bixbyite In2O3 (space group Ia-3), Sn on In's site next to Zn on In's site, charge +1, spin 1/2, on the In site with 6 O at a mean 2.19 Å and the In site with 6 O at a mean 2.19 Å, about C1 symmetry / r²SCAN on HSE06 geometries (remark: a lower, rearranged state exists) / sum of In atomic spin populations: -0.03 electrons / sum of O atomic spin populations: 1.02 electrons / sum of Sn atomic spin populations: 0.00 electrons / sum of Zn atomic spin populations: 0.01 electrons